## Ba2GaBiSb (space group Pmmn)
r2SCAN+rVV10 results
occupied Bi 6s band center relative to the Fermi level: -10.85 eV
6p orbital population per Bi atom (occupied states): 4.0
occupied Bi 6p band center relative to the Fermi level: -2.19 eV
5s orbital population per Sb atom (occupied states): 1.7
occupied Sb 5s band center relative to the Fermi level: -9.01 eV
5p orbital population per Sb atom (occupied states): 4.5

## Zr4SiC2P (space group P-6m2)
r²SCAN results
occupied P 3p band center relative to the Fermi level: -3.07 eV

## Bi3Te2Se (space group P-3m1, trigonal)
r2SCAN+rVV10 results
occupied Te 5p band center relative to the Fermi level: -3.03 eV
4p orbital population per Se atom (occupied states): 4.4
occupied Se 4p band center relative to the Fermi level: -3.14 eV

## famatinite Cu3SbS4 (space group I-42m)
r²SCAN results
occupied S 3p band center relative to the Fermi level: -4.41 eV

## TaCr3K3Se8 (space group R-3m, rhombohedral)
r2SCAN+rVV10 results
occupied Se 4p band center relative to the Fermi level: -3.54 eV

## Ni3La2As4 (space group P-4m2, tetragonal)
r²SCAN results
occupied As 4s band center relative to the Fermi level: -11.51 eV
4p orbital population per As atom (occupied states): 3.6
occupied As 4p band center relative to the Fermi level: -3.80 eV

## Ba2Sr3LaTe6 (space group C2/m)
r2SCAN+rVV10 results
occupied Te 5s band center relative to the Fermi level: -11.84 eV
5p orbital population per Te atom (occupied states): 5.2
occupied Te 5p band center relative to the Fermi level: -3.48 eV

## La4ScSb5 (space group I4/mmm)
r2SCAN+rVV10 results
occupied Sb 5s band center relative to the Fermi level: -8.58 eV
5p orbital population per Sb atom (occupied states): 3.8
occupied Sb 5p band center relative to the Fermi level: -1.78 eV